First-principles data

HSE06+D3(BJ) gives Ta3NbS8 in R-3m (remark: doubtful: it includes the strain energy of another functional's geometry) an E_mix (ref. TaS2 and NbS2, both R-3m) of -2.179 meV/atom.
RPA@r2SCAN gives TaNbS4 in P2/m an E_mix (ref. TaS2 and NbS2, both R-3m) of -4.715 meV/atom.
DFT-r2SCAN predicts that TaNb3S8 in R-3m (remark: doubtful: it includes the strain energy of another functional's geometry) has an E_mix (ref. TaS2 and NbS2, both R-3m) of -2.611 meV/atom.